First-principles data

Compound & Symmetry & Case & Method & Result \\
\hline
mixed-valence perovskite CsAuCl$_3$ & - & [001] axis strained uniaxially by +1.6% & DFT-PBEsol & E$_{strained}$ − E$_{unstrained}$ 0.572 meV/atom; longitudinal stress in uniaxial tension (+) or compression (−) 0.482 GPa \\
Mg$_3$ZnSi$_2$O$_8$ & #166 & under biaxial strain of +1.6% in the (0001) plane & rigid-ion Morse (force field) & E$_{strained}$ − E$_{unstrained}$ 5.446 meV/atom; average in-plane stress (tensile positive) 5.509 GPa \\